YCu2Ge2 (space group I4/mmm), (103) surface by r2SCAN -> surface energy γ 1.05 J/m^2
Al2Ni3Ti (space group P-3m1) by r2SCAN+rVV10 (remark: 92% if the elements aren't told apart) -> percentage of total facet area from the dominant form in the equilibrium morphology 47 %
Ga3BaLi2 (space group Cmcm), (110) slab by RPBE -> DFT (RPBE) adsorption energy for N* -0.36 eV
luzonite-type InGa3P4 (space group P-43m) by r2SCAN -> heat of formation -0.46 eV/atom
VTiSr3O7 (space group I4mm) by r2SCAN+U -> density 5.13 g cm⁻³, energy relative to competing phases 4 meV per atom
CaZn15Be16Te32 (space group I-4m2), (111) surface by r2SCAN -> surface energy γ 0.33 J/m^2
Zr2SeS2 (space group C2/m) by r2SCAN -> net spin moment 0.00 Bohr magnetons per atom
MgSiAsP (space group I2_12_12_1), O interstitial defect (O_i) by the study of a defect (r2SCAN, against HSE06's band edges) -> energy of formation of the defect with the Fermi energy at the gap centre, in the growth limit that favours it 2.42 eV, ΔEf of the interstitial (EF at mid-gap, μ of the pure element) -2.23 eV
YCe6O12 (space group R-3) by HSE06 -> calculated lowest direct bandgap 0.18 eV
WZr15O32 (space group I-42m) by PBE0 -> heat of formation -3.46 eV/atom
Ni3O5B (space group Pbam) by r2SCAN (remark: the magnetic order is undecided) -> net spin moment 0.33 Bohr magnetons per atom
Ba3Ti3O12B2 (space group P-62m) by r2SCAN -> density 4.99 g cm⁻³, energy relative to competing phases 14 meV per atom, cohesive energy 6.55 eV/atom
Zn5Te4Se (space group P3m1), As replacing Se (AsSe) by r2SCAN+rVV10, against HSE06's band edges -> donor ionization energy ΔED from the conduction band edge 1.38 eV, acceptor transition level relative to the valence band maximum 0.13 eV, ionization energy of the deepest defect level, measured from the nearer band edge 0.13 eV
AlBaBO4 (space group C2) by r2SCAN -> high-frequency dielectric constant ε∞ (r2SCAN) 2.65
CaLi2GeSe4 (space group I-42m) by r2SCAN -> incompressibility 38 GPa
Ag2CdSiSe2S2 (space group C2) by the study of doping limits (r2SCAN, against HSE06's band edges) -> n-type dopability limit below the conduction-band minimum (CBM) 0.67 eV, p-type Fermi-level pinning energy above the valence-band maximum 0.23 eV